Simulation summary

r2SCAN meta-GGA run on MgMo6S8 (space group R-3) finished: mean Bader charge (Mg) = 1.70 e, mean Bader charge (Mo) = 1.02 e, mean Bader charge (S) = -0.98 e